First-principles data

CuCdScS3 (space group R3m)
functional: DFT (r2SCAN)
modulus of rigidity (G): 26 GPa
Young's modulus (Y): 70 GPa